Crystal & Space group & Case & Method & Remark & Result \\
\hline
Ca$_3$Cu$_4$Zn$_4$ & I$\bar{4}$3m & (310) slab & r²SCAN & - & E$_{surf}$ 1.07 J m-2 \\
Lu$_2$UO$_6$ & P2/c & - & r²SCAN & - & compression modulus 163 GPa \\
Zr$_4$Ta$_2$C$_5$ & C2/m & - & r²SCAN & - & G 158 GPa; Young modulus 382 GPa \\
LiSr$_3$Tl & Cmcm & - & r2SCAN, with independent particles & - & imaginary refractive index k of the film at 248 nm 1.42; refractive index n of the film at 248 nm 0.81 \\
In$_2$SnSe & I$\bar{4}$2d & (001) slab & r2SCAN+rVV10 & - & E$_{surf}$ 0.59 J m-2 \\
ZnInGeAs3 & I-42d & - & r²SCAN & - & net magnetization 0.00 μ_B/atom \\
CuIn$_2$PSe$_2$ & I$\bar{4}$m2 & temperature: 300 & Boltzmann equation in the hybrid HSE06 & - & mean phonon thermal conductivity at 300 K from Boltzmann transport with the HSE06 hybrid functional 7.86 W/m-K; lattice thermal conductivity along the least conductive direction at 300 K (BTE, HSE06) 6.14 W/m-K; ratio of largest to smallest principal lattice thermal conductivity at 300 K from the phonon Boltzmann equation at the HSE06 level 1.42; mode-averaged relative phonon linewidth ⟨Γ/ω⟩ (HSE06 + BTE, 300 K) 2.46 %; relative coherence contribution to the lattice thermal conductivity at 300 K (BTE, HSE06) 1.04 % \\
SrAuIn$_3$ & I4mm & - & derived from Eliashberg theory (on r2SCAN's linear response, with PBEsol's spin-orbit correction) & - & μ₀H_c(0 K) 2 mT \\
perovskite ErMnO$_3$ & - & - & r2SCAN+U & 4f moments left out & largest atom-resolved magnetic moment 3.34 Bohr magnetons; saturation magnetisation μ_0M_s 0.84 T; energy by which FM order is favored over the best competing order 4 meV per magnetic atom \\
MgHg$_2$O$_3$ & Cmc2$_1$ & (001) slab & r²SCAN & - & E$_{surf}$ 0.66 J m-2 \\
Heusler Co$_2$MnSn & - & - & r²SCAN & - & middle principal plasma frequency normalised by the highest 1; solar-weighted absorptance of a planar surface 49 %; luminous transmittance in daylight (10 nm film) 22 %; localized surface plasmon resonance quality factor −ε$_1$/ε$_2$ at 633 nm 0.00; reflectance at 633 nm 42 %; polarised reflectance contrast ΔR at 633 nm 0 points \\
Mg$_4$Te$_3$S & P$\bar{4}$m2 & - & r2SCAN+rVV10 & - & κ$_L$ along the highest-κ direction at 300 K (r2SCAN, BTE) 8.76 W/m-K \\
Ce2Co15Al2 & R-3m & - & phonons alone in PBEsol, with the spins held in order, at 300 K & - & mean free path of conduction electrons at 300 K limited by lattice vibrations alone 5.1 nm; resistivity due to electron-phonon scattering at 300 K 66.27 uOhm cm \\
K$_2$Ti$_{12}$O$_{25}$ & P1 & - & HSE06, of the electrons alone, at long wavelengths & - & birefringence 0.198; refractive index (RI) 2.108 \\
SmPtGe & Pnma & - & r²SCAN & - & phonon-limited resistivity along the most conductive direction at 300 K 33.89 uOhm cm \\
CuV$_2$O$_6$ & P$\bar{1}$ & - & r2SCAN+U & - & average sound velocity v$_m$ 2.70 km/s; highest acoustic velocity v$_{max}$ over all propagation directions 7.55 km/s; min. single-crystal sound speed (all directions) 1.29 km/s; characteristic acoustic impedance of the polycrystalline material 17.5 MRayl; Cahill's glass limit of the phonon thermal conductivity at 300 K 0.93 W/m-K \\
Cd2ZnTe3 & Cc & - & r2SCAN+rVV10 & - & volume 32.3 Å³ per atom \\
Zr$_3$ON & C2/m & (11$\bar{1}$) slab & r²SCAN & - & work function Φ 3.31 eV \\
Pt$_4$Si & P4/nmm & - & r²SCAN & - & middle principal plasma frequency normalised by the highest 1; solar-weighted absorptance of a planar surface 35 %; luminous transmittance in daylight (10 nm film) 26 %; localized surface plasmon resonance quality factor −ε$_1$/ε$_2$ at 633 nm 0.46; reflectance at 633 nm 62 %; polarised reflectance contrast ΔR at 633 nm 10 points \\
CrSb$_2$S$_4$Br & C2/m & - & r²SCAN & - & mass density 4.36 g/cm^3; E$_{compound}$ − E$_{competing}$ phases 29 meV per atom; cohesive energy of the solid 3.31 eV/atom \\
LaGaGeH & P3m1 & (11-22) surface & r2SCAN+rVV10 & - & E$_{surf}$ 0.82 J m-2 \\
ZnAlPS & R3m & - & r²SCAN & - & κ$_L$ along the highest-κ direction at 300 K (r2SCAN, BTE) 22.69 W/m-K \\
Cs2NaScI6 & Fm-3m & - & r2SCAN+rVV10 & - & ΔH$_f$ -1.61 eV/atom \\
ZrSnTe$_4$ & P2/m & - & r²SCAN & - & net magnetization 0.00 μ_B/atom \\
HgSnAs2 & I-42d & temperature: 300 & GGA-PBEsol & without scattering by electrons & largest principal value of the PBEsol BTE lattice thermal conductivity tensor at 300 K 1.39 W/m-K; orientation-averaged κ$_{ph}$ at 300 K with all elements monoisotopic, from PBEsol Boltzmann transport 1.38 W/m-K; a-axis lattice thermal conductivity at 300 K (BTE, PBEsol) 1.37 W/m-K; BTE-calculated LTC parallel to the b axis at 300 K using the PBEsol functional 1.37 W/m-K; lattice thermal conductivity κ$_l$ parallel to c at T = 300 K from Boltzmann transport calculations with the PBEsol functional 1.39 W/m-K \\
Sc$_3$As$_2$S & Immm & - & r²SCAN & - & net magnetization 0.00 μ_B/atom \\
Sr3ZnAl4 & Pmmn & (010) surface & r²SCAN & - & E$_{surf}$ 0.69 J m-2 \\
Ag$_6$Au$_7$ & R$\bar{3}$m & (0001) slab & r²SCAN & - & E$_{surf}$ 0.85 J m-2 \\
NaSrHg & I4/mmm & - & Meep, on r2SCAN+rVV10 & - & extinction ratio of the wire grid at 365 nm 5.8 dB; wire-grid transmittance T at λ = 365 nm 49 % \\
Te$_2$O$_5$ & P2$_1$ & - & HSE & - & calculated smallest direct band-gap energy E$_g$,dir 3.37 eV \\
Ca4YSe5 & I4/mmm & - & r²SCAN & - & signed spin polarisation of the current (majority +, minority −) 0.00 %; min. plasma freq. over all directions 0.81 eV; free-carrier plasma frequency along the direction where it is highest 3.07 eV; product of bulk resistivity and electron mean free path 49.8 10⁻¹⁶ Ω m²; ρλ along the best axis 34.9 10⁻¹⁶ Ω m²; (ρλ)_max (worst axis) 334.9 10⁻¹⁶ Ω m² \\
CaAg$_2$Ga & Pnma & (001) slab & r²SCAN & - & work function Φ 3.38 eV \\